First-principles data

According to r2SCAN, Sc<sub>3</sub>Ni<sub>7</sub>Si<sub>4</sub> (No. 12) has a N(E<sub>F</sub>) of 0.57 per eV per atom.